Task: estimate the r2SCAN meta-GGA result for AgO₈V₃ (space group C2/m, #12) (remark: elastically unstable).
Answer: ρ 3.86 g/cm3

Task: estimate the r2SCAN+rVV10 result for CsLiIn2I8 (space group P-3).
Answer: occupied I 5p band center relative to the valence band maximum -1.24 eV

Task: estimate the r2SCAN+U result for FeLiO₆Y₂ (space group R-3, #148).
Answer: average electron effective mass 3.40 m0

Q: What does r2SCAN meta-GGA give for La₂MgSn₂ (space group P4/mbm, #127)?
A: The real permittivity ε′ at 633 nm is 5.6 and the ε″(633 nm) is 21.

Task: estimate the r2SCAN+U result for Cu2CoO4 (space group Fd-3m).
Answer: fractional change in magnetic moment per fractional change in volume 0.39 and incompressibility K 186 GPa

Task: estimate the r2SCAN meta-GGA result for Ag₂O₄Ru (space group Pnma, #62).
Answer: VB1–VB2 splitting in the spin channel of the VBM 0.05 eV

Task: estimate the r2SCAN meta-GGA result for F₆PdRhTl (space group P312, #149).
Answer: Pd-site μ_spin magnitude (incl. SOC) 1.40 μB

Task: estimate the r2SCAN meta-GGA result for Cs₃H₅Pt (space group P4/mbm, #127).
Answer: C11 20.5 GPa, C12 10.3 GPa, C13 9.8 GPa, C33 30.2 GPa, C44 2.7 GPa and C66 11.2 GPa